Compound	Space group	System	Theory	Remark	Result
zinc-blende SiC (3C, F-43m) with 6.25% Zn substitution on the C sublattice (3.0×10²¹ dopants/cm³)	-	periodic array of neutral dopants, at the undoped r2SCAN lattice, no spin-orbit coupling	LAK on r2SCAN geometries	not checked against measurements	magnetic moment per impurity atom 2 Bohr magnetons; Zn local moment 0.43 Bohr magnetons; magnetic moment μNN on the neighbors of Zn 0.40 Bohr magnetons
InP	F-43m	Ga on P's site at the P core of the 90° Shockley partial, Burgers vector 1/6⟨112⟩, line along ⟨110⟩, glide plane (111), core structure: glide set, with the double-period reconstruction, one defect per 16.7 Å of line	r2SCAN	-	shortest interatomic distance to Ga at the core in charge state 0 2.33 Å; net atomic charge of Ga at the dislocation core from Löwdin population analysis, charge state 0 -0.08 e; distance r from the core center, most stable site, charge state 0 1.1 Å; percentage excess in Voronoi volume, in the pristine core, at its preferred site in charge state 0 -5.8 %
unbroken Al-Sn bond near the interface between amorphous Al2O3 and SnO(001)	-	0.7 Å into the SnO from interface 1, total charge +1, reaction: Al-H-Sn → Al-Sn + H on a nearby anion	r2SCAN+rVV10 + transition-state theory with a kT/h prefactor	one path at one site in one model; not checked against measurements	order of magnitude, log10(k/s⁻¹), of the forward rate with zero-point vibrational energy correction at 125 °C 8.0; order of magnitude, log10(k/s⁻¹), of the forward rate with zero-point vibrational energy correction at 400 °C 10.2; zero-point-corrected log10 of the reverse reaction rate in s⁻¹ at 125 °C -4.9; zero-point-corrected log10 of the reverse reaction rate in s⁻¹ at 400 °C 2.6
Ni60Al15O25 with an amorphous structure	-	melt-quenched, begun with parallel moments, atoms at rest	r2SCAN + Kubo-Greenwood on PBEsol geometries	the same calculation in PBEsol missed its lab check on glasses; the cells have too few levels near the Fermi level for a sure extrapolation; its elements have begun to separate, so it may depend on the cell's size; this functional tends to overestimate metals' moments; a learned potential made the glass	ρ0↑ with ↑ parallel to the starting moments 420 uOhm cm; residual resistivity for spin opposite the initial magnetization, that channel alone 400 uOhm cm
amorphous SiO2 with 4.1 OH per nm²	-	etch step (*O)SiF3 + HF(g) + NH3(g) → *OH + NH3(g) + SiF4(g) (HF breaking the last Si-O back bond, with NH3 as the proton's relay; once the site has reacted with 1 HF), at a site where one Si atom starts bonded to F at 1.56, F at 1.57, F at 1.57, O at 1.59 Å, 1.45 nm² cell	ωB97M-V//r2SCAN+rVV10 with a CCSD(T) cluster correction	r2SCAN+rVV10 missed its lab check on barriers; a barrierless path may exist; a higher saddle may lie on the way; one patch of a glass that a learned potential made; one site of one small amorphous model; the saddle covers only a later part of the step; the surface is metastable, as it has a lower form	energy barrier from the adsorbed state 0.50 eV; TS energy relative to separated reactants -0.88 eV
NiSi	Pnma, #62	Os at the Si position	r2SCAN	-	net Bader charge of osmium -0.54 e; Os site moment, m(Os) 0 Bohr magnetons; defect relaxation volume 2.1 Å^3; shortest osmium-nickel distance 2.42 Å; shortest osmium-silicon distance 2.50 Å
bulk InP (F-43m) in which Ga substitutes for 6.25% of the In (N_Ga = 1.2×10²¹ cm⁻³)	-	periodic array of neutral dopants, at the undoped r2SCAN+rVV10 lattice, no spin-orbit coupling	LAK on r2SCAN geometries	not checked against measurements	ΔEV on doping (host-core aligned) -0.013 eV; Bloch character retained by the valence band edge 99 %; Ga character of the VBM 1.1 %; ΔEC on doping (host-core aligned) -0.061 eV; unfolded weight at the conduction band edge Ec 99 %; fraction of the conduction band edge state on gallium 3.7 %
bare Si(100), with buckled dimers (p(2×2))	-	C atom (bonded to H and 2 C, and to Si of the surface; one of 2 alike) of intact adsorbed benzotriazole, coverage 0.85 per nm²	PBEsol ΔSCF on r2SCAN+rVV10 geometries	not checked against measurements	core-level C 1s binding-energy shift (relative to C bonded to H and 2 C in gaseous benzotriazole, a mean over 2 such atoms) -0.67 eV
HfSi2	Cmcm, #63	freestanding 3.89 nm thick membrane with (010) surface orientation, made, 26 atomic layers, both faces Si-terminated and cut 2.10 Å above the next Hf layer, 300 K, current along [100]	RPBE on rescaled r2SCAN geometries	not checked against measurements	ballistic electrical conductance per unit width with a rigid -0.2 eV shift of the Fermi level 17.6 G₀/nm; ballistic electrical conductance per unit width with a rigid -0.1 eV shift of the Fermi level 17.8 G₀/nm; ballistic electrical conductance per unit width with a rigid +0.1 eV shift of the Fermi level 19.3 G₀/nm; ballistic electrical conductance per unit width with a rigid +0.2 eV shift of the Fermi level 21.8 G₀/nm
amorphous phase of In-Ga-Zn-O with 3:1:1 cation stoichiometry	-	O atom (bonded to 3 In and 1 Ga; 3.98 Å from the defect) at interstitial H (charge +1; as a hydroxyl; nearest metals Zn at 2.4 Å, Zn at 2.4 Å, In at 2.7 Å, In at 2.9 Å and Ga at 3.0 Å)	r2SCAN	not checked against measurements; a learned potential made the glass; without the cell's charged background, about 0.2 eV higher per unit of positive charge; with the core hole its sign may differ	O 1s binding energy shift without final-state effects, relative to the O average in the defect-free film 0.60 eV; ΔEB(O 1s, initial state) with respect to the same site in the defect-free cell 0.05 eV
surface-fluorinated α-Al2O3(0001), 15.3 F nm⁻²	-	ligand transfer F* + Al(C2H5)3 → C2H5* + AlF(C2H5)2, which hands C2H5 to a top Al atom (originally bonded to 3 O and 3 F), 1.37 nm² cell	rev-vdW-DF2//r2SCAN+rVV10	r2SCAN+rVV10 missed its lab check on barriers; a surface atom is also pulled from its site	energy barrier from the adsorbed state 1.48 eV; TS energy relative to separated reactants 0.99 eV; reverse activation barrier relative to the adsorbed products 0.87 eV
adsorbed CH3CH2OH on Ru(0001) bearing 1.3 preadsorbed 1,5-cyclooctadiene (cod) molecules per nm²	-	1.59 nm² cell, cod: 1,5-cyclooctadiene	RPBE//rev-vdW-DF2	the same calculation in rev-vdW-DF2 missed its lab check on clean surfaces; the clean surface's cell may differ in width; it binds differently on the clean surface	ΔE_ads relative to the clean surface (positive = weaker adsorption) 0.20 eV
amorphous phase of In-Ga-Zn-O with 3:2:1 cation stoichiometry	-	O atom (neighbours Ga at 1.87 Å (which has 5 O), Zn at 2.02 Å (4 O), Zn at 2.03 Å (5 O), In at 2.20 Å (6 O)), defect-free, quenched sample 1, 1 eV broadening, energy scale calibrated to ZnO's measured peak	r2SCAN with a full core hole	such values missed their lab check; a learned potential made the glass	photon energy at which the O K-edge absorption cross section first reaches 0.25 Mb 532.44 eV; intensity-weighted mean energy of the O K-edge absorption (528–548 eV) 538.75 eV; 1st peak energy in O K-XANES (of 4 peaks) 534.3 eV; position of the 2nd of 4 oxygen K-edge absorption peaks 536.2 eV; oxygen K-edge NEXAFS peak position (3rd peak out of 4) 538.3 eV; position of the 4th of 4 absorption peaks at the O K edge 544.1 eV
substrate-free Hf0.5Zr0.5O2 film 5 cation layers thick, cut parallel to the (101) plane of the tetragonal P42/nmc crystal	-	indexed on a 3.6 × 3.6 × 5.2 Å cell, Hf and Zr in alternate planes, with 2 H2O taken up on each face per 45 Å² cell	r2SCAN+rVV10	not checked against measurements; it may have no barrier to the lower form; only metastable	ΔE above the lowest-energy configuration found for the same film 7 meV per cation
diffusion of the pair of substitutional O and a vacancy on N sites along the Σ5 (310)[001] symmetric tilt grain boundary in rock-salt TiN	-	-	r2SCAN	not checked against measurements	activation energy for migration along [001] 3.13 eV; activation energy for migration along [1-30] 2.78 eV; excess migration barrier over bulk for the easiest direction -0.62 eV; migration barrier in the easiest direction minus the bulk's, plus the segregation energy -1.62 eV
amorphous hydrogenated silicon with 10 at.% hydrogen content (simulated as H12Si108)	-	reaction Si-H + H2S → Si-SH + H2 of one molecule with one Si-H bond, at one 1.5 Å bond picked for a low product, with the attacked Si bonded to 1 H and 3 Si, and the leaving H to 1 Si	r2SCAN+rVV10	barely checked against measurements; a learned potential made the glass; some cells of the glass have a lower form; probably about 0.2 eV too low, to judge by coupled cluster on molecules	energy of the activated complex relative to the free gas and the bare glass 1.48 eV
Ni	Fm-3m, #225	B diffusing interstitially, ferromagnetic	RPBE + harmonic transition-state theory	this method missed its lab check on diffusivities	log₁₀[D(100 °C)/(m² s⁻¹)] -24.2; log₁₀[D(400 °C)/(m² s⁻¹)] -15.9; log₁₀[D(800 °C)/(m² s⁻¹)] -12.1; diffusion activation energy Q (from the slope of the Arrhenius plot at 400 °C) 1.38 eV; log10 D0 (D0 in m²/s, T = 400 °C) -5.6
Al2Au	Fm-3m, #225	Ga at the Al position, rich limits set by the pure elements or spontaneous vacancies, ignoring other compounds	r2SCAN	not checked against measurements	dissolution energy of Ga from bulk Ga (Au-rich) -0.32 eV; dissolution energy of Ga from bulk Ga (Al-rich) 0.40 eV
isolated Ta adatom on strained Co(0001) (in-plane εxx = εyy = −1.5%)	-	-	transition-state theory on r2SCAN+rVV10 with RPBE's prefactor	not checked against measurements	surface-diffusion hop rate per path, lowest-barrier direction, 25 °C 6.9e+08 s⁻¹; surface-diffusion hop rate per path, lowest-barrier direction, 100 °C 3.4e+09 s⁻¹; surface-diffusion hop rate per path, lowest-barrier direction, 250 °C 2.1e+10 s⁻¹; surface-diffusion hop rate per path, lowest-barrier direction, 400 °C 5.9e+10 s⁻¹
AlN	-	Y at the Al position paired with Zn at the Al position, charge 0, spin 1/2, about Cs symmetry, nucleus: N with 4 Al at 1.85 to 1.91 Å, 2.85 Å from the atom with the most spin, mean of 2 alike	HSE06	-	spin-up minus spin-down p occupation in the atom's PAW sphere 0.018 electrons
the gas-phase oxidative addition Ir(EtCp)(CO) + CH3CH2I → Ir(C2H5)(EtCp)I(CO)	-	-	PW6B95-D3(BJ)//ωB97X-D3(BJ)	the same calculation in ωB97M-V missed its lab check on activation energies; strong spin-orbit coupling is left out; backside and radical paths weren't searched	enthalpy of the singlet transition state relative to the separated reactants at 298 K -43.2 kJ mol⁻¹
(10-10)-cut slab of B4 (wurtzite, P63mc) ZnO with 6 cationic layers and vacuum on both sides	-	2×1 cell, bare, doped with 2 N for O and 1 O vacancy per 34 Å² cell, dopants in the outermost cation layer	PBEsol on r2SCAN+rVV10 geometries	not checked against measurements	nitrogen incorporation energy with uptake of NH3 and release of H2O 1.830 eV per N; vacuum-level offset of the doped film minus that of the undoped film (dopant-side face relative to the opposite face) -0.54 eV
reactant complex of the gas-phase oxidative addition Rh(MeCp) + CH3CH2I → Rh(C2H5)(MeCp)I	-	triplet	r2SCAN-D4//ωB97X-D3(BJ)	not checked against measurements	ΔH_298 with respect to the isolated reactants -117.5 kJ mol⁻¹
α-quartz GeO2	-	Al at the Ge position paired with Y at the Ge position, in its lowest form at each charge	HSE06	the pair may not be bound; not checked against measurements	relaxation volume ΔV_rel of the -2 charge state, Fermi energy at the valence band edge 24.6 Å^3; ΔV_rel (q = -2, EF = EC) 6.7 Å^3; biaxial strain coefficient of the formation energy ((001) plane, tensile strain positive) in charge state -2, Fermi energy at the valence-band maximum -107 meV/%; lowest slope of formation energy vs. tensile strain among defect orientations, uniaxial stress along [100], charge -2, Fermi level at the valence band maximum -60 meV/%; formation energy change per unit tensile strain under [100] uniaxial stress, highest value over orientations, q = -2, EF at the valence band maximum -3 meV/%